First-principles data

At the r2SCAN+rVV10 level, the reaction Mo(CO)6 → Mo(CO)5* + CO on alpha-cristobalite SiO2(101) with a surface Cl concentration of 4.9 atoms nm⁻² (1.63 nm² surface unit cell) (remark: this method missed its lab check on barriers) shows an activation energy from the adsorbed state of 1.51 eV and an energy of the transition state with respect to the separated reactants of 1.04 eV.
At the optB88-vdW//r2SCAN+rVV10 level, the reaction Si-H* + Hf(MeCp)2Me(OMe) → Si-Hf(MeCp)2(OMe)* + CH4 (Hf(MeCp)2Me(OMe) = methoxo(methyl)bis(methylcyclopentadienyl)hafnium) on Si(100)-(2×1):H with one H per dimer atom (1.18 nm² surface unit cell) (remark: r2SCAN+rVV10 missed its lab check on barriers) shows an activation energy from the adsorbed state of 1.44 eV and an energy of the transition state with respect to the separated reactants of 0.53 eV.